Computed values

the gas-phase dissociation SiF3(NHMe) → SiF2(NHMe) + F by CCSD(T)//ωB97X-D3(BJ) (remark: not checked against measurements) -> BDE at 0 K 7.08 eV
dissociation of gaseous InF2(OH) into InF2 and OH by ωB97M-V//ωB97X-D3(BJ) (remark: not checked against measurements) -> BDE at 0 K 3.39 eV
the gas-phase dissociation TaOF → TaO + F by r²SCAN-D4//ωB97X-D3(BJ) (remark: not checked against measurements) -> BDE at 0 K 6.16 eV
the gas-phase dissociation RuOI2 → RuI2 + O by PBE0-D3(BJ)//ωB97X-D3(BJ) (remark: not checked against measurements; a ground state's spin is unsure) -> BDE at 0 K 4.22 eV